First-principles data

At the r2SCAN meta-GGA level, LaPt2In3 (space group P6/mmm) shows a DOS(E_F) (with SOC) of 0.44 per eV per atom. According to r²SCAN+rVV10, Sr₃Pd₂Bi₄ (space group C2/m) has a DOS(E_F) (with SOC) of 0.18 per eV per atom. At the r2SCAN meta-GGA level, Ca₂Ir₂In₃Ge (space group Cm) shows a DOS(E_F) (with SOC) of 0.46 per eV per atom. At the r2SCAN meta-GGA level, Sc₃Ir₂Ga (space group P4/mmm) shows a DOS(E_F) (with SOC) of 0.37 per eV per atom. According to r2SCAN meta-GGA, Hf₂TcIr (space group Fm3̄m) has a DOS(E_F) (with SOC) of 0.13 per eV per atom. According to r²SCAN+rVV10, K4MnSc3Te8 (space group R-3m) has a DOS(E_F) (with SOC) of 0.23 per eV per atom. According to r²SCAN+rVV10, VW₂Te₂Se₄ (space group P3m1) has a DOS(E_F) (with SOC) of 0.06 per eV per atom. At the r2SCAN meta-GGA level, Hf₂Ti₄Au₃C₃ (space group C2/c) shows a DOS(E_F) (with SOC) of 0.56 per eV per atom. According to r2SCAN meta-GGA, HfGeAs (space group P4/nmm) has a DOS(E_F) (with SOC) of 0.31 per eV per atom. According to r2SCAN meta-GGA, Hf2RhAu (space group C2/m) has a DOS(E_F) (with SOC) of 0.52 per eV per atom. According to r2SCAN meta-GGA, TiTa₂Si₆ (space group C222) has a DOS(E_F) (with SOC) of 0.21 per eV per atom and a cohesive energy E_c including the spin-orbit interaction of 5.78 eV/atom. At the r²SCAN+rVV10 level, Au₂GaTa₂Se₄ (space group P3m1) shows a DOS(E_F) (with SOC) of 0.43 per eV per atom. At the r²SCAN+rVV10 level, Tl₃NpS₃ (space group P2₁/m) shows a DOS(E_F) (with SOC) of 0.21 per eV per atom. At the r2SCAN meta-GGA level, LiSr₂Pt₄Ge₃ (space group P4̄m2) shows a DOS(E_F) (with SOC) of 0.50 per eV per atom. According to r2SCAN meta-GGA, PrIr₂B₂ (space group Fddd) has a DOS(E_F) (with SOC) of 0.40 per eV per atom. At the r2SCAN meta-GGA level, MnIrPtAl (space group I4̄m2) shows a DOS(E_F) (with SOC) of 0.20 per eV per atom and a cohesive energy E_c including the spin-orbit interaction of 5.39 eV/atom.